Computed values

| formula | system | functional | zero-point energy correction [eV] |
|---|---|---|---|
| gaseous Fe(chd)(CO)3⁻ | doublet, rearranged, anion of: tricarbonyl(1,3-cyclohexadiene)iron | ωB97X-D3(BJ) | 4.052 |
| gaseous Cr(C6H6)(CO)3⁺ | doublet, cation of: (benzene)tricarbonylchromium | ωB97X-D3(BJ) | 3.524 |
| gaseous BMe3(SMe2)⁺ | doublet, cation of: (dimethyl sulfide)trimethylboron | ωB97X-D3(BJ) | 5.223 |
| gaseous ScH(NEtMe)2⁻ | doublet, anion of: bis(ethylmethylamido)hydridoscandium | ωB97X-D3(BJ) | 6.074 |
| gaseous Nb(O)Et3 | name: triethyloxoniobium | ωB97X-D3(BJ) | 5.312 |
| gaseous Mn(CF3)(CO)5⁻ | doublet, in loosely held pieces, anion of: pentacarbonyl(trifluoromethyl)manganese | ωB97X-D3(BJ) | 1.435 |